We ran GGA-PBE on Nb$_{2}$S$_{5}$ (C2) and found that its volume is 26.9 Å³/atom.
We ran GGA-PBEsol on Pd substituting for Cu in AlCu (R-3m) (1 in 16) and found that its ΔE$_{sub}$ is -1.28 eV.
We ran PBE0 on Si$_\text{B}$ (site 1 of 2) in GaB$_{2}$As$_{3}$ (P3m1) (substitution level 1/8) and found that its calculated largest eigenvalue gap in the neighborhood of the Fermi level is 0.586 eV and its calculated E$_{LUMO}$ − E$_{HOMO}$ is 0.000 eV.
We ran MACE-MPA-0 (machine-learned potential) on HfSiTe(100) surface (P4/nmm) (9.1-Å-thick slab) and found that its surface energy per unit area is 1.37 J/m^2.
We ran GGA-PBEsol on the (100) surface of HgZn2Se3 (Imm2) (8.2 Å film) and found that its electron affinity (EA) is 4.27 eV.
We ran WC on a (010) slab of InSn (parent-cubic {110} orientation, thickness of about 10 Å, with replacement of the outermost indium by cadmium) (remark: doubtful) and found that its density of states within about 0.2 eV of the Fermi energy is 0.517 states/eV per atom.
We ran PET-OMat-S (machine-learned potential) on V$_\text{S}$ (q = 0) (site 1 of 3) in 6H-ZnS (in the sulfur-rich limit, using a cell of 36 atoms) and found that its defect formation energy is 3.59 eV.
We ran GGA-PBE on the (11-20) surface of TaPbSe2 (P-6m2) (7.0 Å film) and found that its mean nearest-neighbor separation is 2.663 Å, its film thickness t from the outermost nuclear positions is 5.472 Å and its shortest interatomic distance is 2.468 Å.
When a nanosheet of Sn$_{2}$GeSSe$_{5}$ is calculated with PBE+D3 (remark: doubtful), the ionization potential (IP) is 6.01 eV.
When the (10-10) surface of WTeO6 (R-3) (5.9 Å film) is calculated with PET-OMAD-S (machine-learned potential), the surface energy per unit area is 0.73 J/m^2.
When a nanosheet of In6TeSSe4 (No. 8) (number of layers: 2) is calculated with HSE06@PBE, the calculated minimum direct energy gap is 1.639 eV.
When C$_\text{N}$ (next to 1 Nb and 3 Ti) in NbTiN$_{2}$ (P3m1) (doped with 25% carbon) is calculated with GGA-PBEsol, the density of states within about 0.4 eV of the Fermi energy is 0.657 states/eV per atom.
We ran GGA-PBE on L10 PdPt (P4/mmm) and found that its bulk modulus B$_{0}$ is 210 GPa.
We ran LDA on a sheet of TiOBr (Pmmn) (1 layer) and found that its density of states within about 0.2 eV of the Fermi energy is 0.470 states/eV per atom.
We ran LAK on a neutral Ta vacancy in C15 TaV2 (Fd-3m) (24-atom cell) (remark: doubtful: the average over energy may be far from the value at the Fermi level itself, and can even change the other way) and found that its density of states within about 0.4 eV of the Fermi energy is 1.104 states/eV per atom.
When TaNbW$_{6}$Si$_{6}$Ge$_{2}$ (Fmm2) is calculated with GGA-PBEsol, the ρ$_{calc}$ is 11.72 g/cm3, the mean nearest-neighbor separation is 2.607 Å, the lattice parameter a is 5.460 Å, the length of lattice vector b is 9.691 Å, the c-axis lattice parameter is 18.11 Å and the average distance between Ta and its 12 nearest neighbours is 2.804 Å.